Simulation summary

r²SCAN+rVV10 predicts that AgInTe2 [I-42d] (no spin) has a calculated direct band gap of 0.56 eV. Experiment gives AgInTe2 (I-42d) a smallest direct gap of 1.12 eV (300 K, absorption).
r2SCAN gives the CoAlSi(011) surface [P21/m] (spin-paired calculation) a work function φ of 4.41 eV.
r2SCAN gives neutral v_Sc in ScPt2In2 [P-3m1] a vacancy-induced change in total magnetic moment of 0.00 Bohr magnetons.
r²SCAN+U gives Li4Ni3V3Sb2O16 [C2/m] a bulk modulus K of 121 GPa.